First-principles data

Al1 Ga4 In1 N6 (space group Pmm2) by hybrid DFT (HSE06) → V/N 12 Å³ per atom
S1 Se1 V1 (space group Cm), spins alternating (010) planes by MS0 → total magnetic moment per atom 0.0 μB/atom
yttrium heptatantalate (space group P-6c2) by DFT (PBEsol) → static k value 39
sodium octafluorotantalate (space group C2/c), at 2 GPa by evGW0@PBEsol → computed smallest valence-to-conduction band gap at the same k-point 10.16 eV
Ir3 Mn2 Zn1 (space group P4/mmm) by DFT-LDA (remark: not the ground state) → total magnetic moment per atom 0.1 μB/atom
KNbS2 (space group P-6m2) by DFT (PBEsol) → directionally averaged hole effective mass (harmonic mean) 0.494 m_0, G_VRH 49.24 GPa, isotropic Young's modulus in the Voigt–Reuss–Hill (VRH) scheme 121.9 GPa, single-crystal elastic constant C11 147.4 GPa, single-crystal elastic constant C12 51.07 GPa
Cu1 Ru3 Zn4 (space group Cmcm) by BEEF-vdW → computed bandgap energy 0.0 eV
As1 N12 Sb3 (space group R3m) by r2SCAN+rVV10 → formation energy per atom 1.1 eV per atom